Simulation summary

Crystal & Case & Method & Remark & Result \\
\hline
parallel bilayer of MgCl2 in AbC CaB stacking & stacking notation starts at the bottom, capitals mark anions & optB86b-vdW & not checked against measurements & stacking energy relative to AbC AbC 49.52 meV per unit cell; vertical separation between the closest atomic planes of neighboring layers 3.600 Å \\
parallel bilayer of CdI2-type ZnCl2 on PtS2 in AbC CaB stacking & site order bottom to top, uppercase = anion, coherently strained layers & HSE06-D3(BJ) on r²SCAN+rVV10 geometries & not checked against measurements; sensitive to the layer spacing, which this method didn't relax & stacking energy relative to AbC AbC 82.84 meV per unit cell \\
parallel bilayer of CdI2-type ZnBr2 on SnS2 midway between AbC AbC and AbC BcA stacking & site order bottom to top, uppercase = anion, coherently strained layers & rev-vdW-DF2 & not checked against measurements; sensitive to the choice of valence shells & stacking energy relative to AbC AbC 16.10 meV per unit cell; vertical separation between the closest atomic planes of neighboring layers 3.257 Å \\
vertically stacked bilayer of PtSSe over PtSe$_2$ (PtSSe ordered Se-Pt-S from below) in AbC BcA stacking & site order bottom to top, uppercase = anion, coherently strained layers & rev-vdW-DF2 & not checked against measurements; sensitive to the choice of valence shells & stacking energy relative to AbC AbC 33.87 meV per unit cell; vertical separation between the closest atomic planes of neighboring layers 3.082 Å \\
parallel bilayer of CdCl2 on ZrSe2 with its upper layer shifted 7/12 of the cell's long diagonal from AbC CaB stacking & sites lettered from the bottom, anions upper-case, strained to a shared lattice, AbC AbC at 1/3 & r²SCAN+rVV10 & not checked against measurements & stacking energy relative to AbC AbC 13.74 meV per unit cell; vertical separation between the closest atomic planes of neighboring layers 3.189 Å; electrostatic potential step Δφ across the slab (vacuum above minus below) 35.7 mV \\
a bilayer of HfSSe (Se-Hf-S from the bottom) on HfSe2 in AbC CaB stacking & sites lettered from the bottom, anions in capitals, strained to a common lattice & optB86b-vdW & not checked against measurements; sensitive to the choice of valence shells & stacking energy relative to AbC AbC 85.92 meV per unit cell; vertical separation between the closest atomic planes of neighboring layers 3.635 Å \\
parallel bilayer of CdI2-type ZnBr2 in AbC CaB stacking & stacking notation starts at the bottom, capitals mark anions & optB86b-vdW & not checked against measurements; sensitive to the choice of valence shells & stacking energy relative to AbC AbC 57.10 meV per unit cell; vertical separation between the closest atomic planes of neighboring layers 3.797 Å \\
vertically stacked bilayer of ZrSSe over ZrS$_2$ (ZrSSe ordered S-Zr-Se from below) in AbC BcA stacking & site order bottom to top, uppercase = anion, coherently strained layers & rev-vdW-DF2 & not checked against measurements; sensitive to the choice of valence shells & stacking energy relative to AbC AbC 29.09 meV per unit cell; vertical separation between the closest atomic planes of neighboring layers 3.064 Å \\
vertically stacked bilayer of PtSSe over PtS$_2$ (PtSSe ordered S-Pt-Se from below) in AbC BcA stacking & site order bottom to top, uppercase = anion, coherently strained layers & HSE06-D3(BJ) on r²SCAN+rVV10 geometries & not checked against measurements; sensitive to the layer spacing, which this method didn't relax & stacking energy relative to AbC AbC 80.82 meV per unit cell \\
a bilayer of HfSSe (Se-Hf-S from the bottom) on HfS2 midway between AbC AbC and AbC BcA stacking & sites lettered from the bottom, anions in capitals, strained to a common lattice & HSE06-D3(BJ) on r²SCAN+rVV10 geometries & not checked against measurements; sensitive to the layer spacing, which this method didn't relax & stacking energy relative to AbC AbC 36.82 meV per unit cell \\
a bilayer of BiTeCl (Cl-Bi-Te from the bottom) on BiTeCl (Te-Bi-Cl from the bottom) midway between AbC AbC and AbC BcA stacking & sites lettered from the bottom, anions in capitals & optB86b-vdW & not checked against measurements; sensitive to the choice of valence shells & stacking energy relative to AbC AbC 22.02 meV per unit cell; vertical separation between the closest atomic planes of neighboring layers 2.877 Å \\
parallel bilayer of CdI$_2$-type ZnBr$_2$ on ZrSe$_2$ in AbC BcA stacking & site order bottom to top, uppercase = anion, coherently strained layers & DFT-LDA & not checked against measurements; rough, as the gap is nearly or fully closed & stacking energy relative to AbC AbC 17.90 meV per unit cell; vertical separation between the closest atomic planes of neighboring layers 3.099 Å; electrostatic potential step Δφ across the slab (vacuum above minus below) 74.8 mV; frequency of the shearing vibration between rigid layers 11.6 cm-1; interlayer breathing frequency ω$_{LB}$ in the rigid-layer model 30.5 cm-1 \\
a parallel bilayer of CdI2-type CaCl2 in AbC BcA stacking & sites lettered from the bottom, anions in capitals & HSE06-D3(BJ) on r²SCAN+rVV10 geometries & not checked against measurements; sensitive to the layer spacing, which this method didn't relax & stacking energy relative to AbC AbC -14.51 meV per unit cell \\
bilayer of ZrSSe (Se-Zr-S from the bottom) on ZrSSe (S-Zr-Se from the bottom) midway between AbC AbC and AbC BcA stacking & stacking notation starts at the bottom, capitals mark anions & HSE06-D3(BJ) on r²SCAN+rVV10 geometries & not checked against measurements; sensitive to the layer spacing, which this method didn't relax & stacking energy relative to AbC AbC 45.38 meV per unit cell \\
a parallel bilayer of CdCl2 on HfSe2 with its upper layer shifted 5/6 of the cell's long diagonal from AbC CaB stacking & sites lettered from the bottom, anions in capitals, strained to a common lattice, AbC AbC is at 1/3 & r²SCAN+rVV10 & not checked against measurements & stacking energy relative to AbC AbC 42.29 meV per unit cell; vertical separation between the closest atomic planes of neighboring layers 3.470 Å; electrostatic potential step Δφ across the slab (vacuum above minus below) 57.1 mV \\
parallel bilayer of MgCl2 on PtSe2 with its upper layer shifted 5/12 of the cell's long diagonal from AbC CaB stacking & sites lettered from the bottom, anions upper-case, strained to a shared lattice, AbC AbC at 1/3 & r²SCAN+rVV10 & not checked against measurements & stacking energy relative to AbC AbC 6.22 meV per unit cell; vertical separation between the closest atomic planes of neighboring layers 3.270 Å; electrostatic potential step Δφ across the slab (vacuum above minus below) 173.7 mV \\